rev-vdW-DF2 predicts that BiSbSSeTe [C2/m, #12] has an excess enthalpy over a mechanical mixture of C2/m Sb2SSeTe and C2/m Bi2SSeTe of -5.730 meV atom⁻¹.